First-principles data

Rb2K4Mg3Si3Te6Se6 (P-42_1m) | r2SCAN+rVV10 | E_form -1.04 eV per atom
Ru3Ir (R-3m) | DFT (r2SCAN) | E_form -0.01 eV per atom
ThOs4Sb12 (Im-3) | r2SCAN+rVV10 | modulus of rigidity (G) 74 GPa | Young's modulus 183 GPa
Ni3Ga4 (R-3m), (11-20) slab, spin polarisation off | DFT (r2SCAN) | surface energy 1.27 J m-2
BN (Fmm2) | r2SCAN+D4 | E_form -1.40 eV per atom; vs observed: BN (phase not stated): formation enthalpy = -254.4 kJ/mol (298 K)
Cd2TiO4 (Fd-3m) | r2SCAN+U, scaled to measurement | Mn²⁺ emission energy (r2SCAN+U) 1.78 eV
Zr2Sn (Pnma), (101) surface | DFT (r2SCAN) | surface energy 1.63 J m-2
MnFeOs3 (Cmcm) | DFT (r2SCAN) | E_form 0.05 eV per atom
Ac3Sb2N (Pnma) | r2SCAN+rVV10 | cell volume per atom 33.8 Å^3/atom
Sc2B3C3 (P6_3/mcm) | DFT (r2SCAN) | crystal density 3.48 g/cm3 | E_compound − E_competing phases 97 meV per atom | atomisation energy per atom 6.70 eV per atom | electronic density of states at the Fermi level N(E_F) 0.27 per eV per atom
Gd12CuIn3O24 (R-3) | hybrid DFT (HSE06) | calculated SOC-corrected band gap 2.83 eV
CaTi2O5 (Pnma) | DD-r2SCANH | E_g^dir − E_g (DD-r2SCANH) 0.09 eV
K2VSbS5 (P21/m) | QSGW with the vertex | bandgap E_g (QSGW + vertex) 2.60 eV | minimum direct band gap from QSGW with vertex corrections 2.60 eV
PbHg6Al8Te20 (P1) | r2SCAN+rVV10 | E_form -0.38 eV per atom
SrRu2O6 (P-31m) | DFT (r2SCAN) | modulus of rigidity (G) 43 GPa | Young's modulus 114 GPa
TiB2 (titanium diboride) (C2/m), (001) slab | DFT (r2SCAN) | surface energy 2.27 J m-2
GeSi11C12 (Pmc2_1) | r2SCAN+rVV10 | modulus of rigidity (G) 197 GPa | Young's modulus 459 GPa
Ti16Sn3TeO40 (P1), (100) slab | DFT (r2SCAN) | surface energy 0.96 J m-2
LaAlN2 (P21/c) | DFT (r2SCAN) | calculated E_g (direct) 3.00 eV
Ge3TeSe2 (P3m1), (10-12) surface | r2SCAN+D4 | surface energy 0.31 J m-2
Zr2C (R-3m), (10-14) surface | r2SCAN+rVV10 | surface energy 2.02 J m-2
Ti5Pt2C4 (R-3m) | DFT (r2SCAN) | E_form -0.92 eV per atom
Sc3O (R-3m) | DFT (r2SCAN) | cell volume per atom 20.4 Å^3/atom
BiAs3O6 (Pc) | DFT (r2SCAN) | bulk modulus K 19 GPa
FeNiP6 (Pna2_1), helium interstitial defect (He_{i}) | DFT (r2SCAN) | E_bind (single He interstitial) -1.76 eV | volume occupied by a single inserted He atom 5.2 Å^3 | change in total cell magnetisation on addition of one helium atom 0.00 μ_B
Cs2NaSb (P6_3/mmc) | HSE06+D3 | calculated E_g (direct) 1.22 eV | calculated SOC-corrected band gap 1.03 eV | crystal density 4.09 g/cm3 | E_compound − E_competing phases 14 meV per atom
CdNiF6 (R-3), (01-12) surface | HSE06, as a correction to r2SCAN+rVV10 | IP (HSE06) 11.32 eV | electron affinity χ of the lowest-energy surface calculated with HSE06 7.34 eV
GdBiTaV5O18 (P1) | DFT (r2SCAN) | cell volume per atom 15.7 Å^3/atom
Mg5Bi2Te2 (P-4m2) | r2SCAN+rVV10 | E_form -0.61 eV per atom
LaCu31O48 (R3) | r2SCAN+U | calculated band-gap energy 0.72 eV
BiS (P-3m1), neutral Bi vacancy | r2SCAN+rVV10 | net magnetic moment of the vacancy supercell relative to the pristine supercell 0.00 μ_B
Co3Ir8Ge4 (P4/mmm) | DFT (r2SCAN) | cell volume per atom 13.9 Å^3/atom